First-principles data

At the r²SCAN+rVV10 level, CsK<sub>2</sub>AgS<sub>2</sub> in Pnnm shows a S 3p orbital occupancy per atom of 5.3 and a sulfur 3p band centre (filled states only, valence band top at zero) of -0.96 eV.